Si0.5Ge0.5(100)-(2×1), with one Cl on each dimer atom versus amorphous SiO2 with 4.1 OH per nm², initial uptake of SiH4 with no inhibitor, 10 Pa precursor partial pressure | transition-state theory on r2SCAN+rVV10 (no better than guessing on published processes) (remark: this method missed its lab check on sticking probabilities; first steps on ideal surfaces, not a film's selectivity; one patch of a glass that a learned potential made; the limits are for a further step that takes 1 s or no time; the slab has a lower form; this approach missed its lab check on selectivity) | lower-bound Δlog₁₀(uptake rate) at 400 °C (Cl-terminated SiGe minus SiO2) -8.0 | lower-bound Δlog₁₀(uptake rate) at 500 °C (Cl-terminated SiGe minus SiO2) -8.7 | lower-bound Δlog₁₀(uptake rate) at 600 °C (Cl-terminated SiGe minus SiO2) -9.2 | upper limit of log10(uptake rate on Cl-terminated SiGe / uptake rate on SiO2) at 400 °C -0.3 | upper limit of log10(uptake rate on Cl-terminated SiGe / uptake rate on SiO2) at 500 °C -0.1 | upper limit of log10(uptake rate on Cl-terminated SiGe / uptake rate on SiO2) at 600 °C 0.0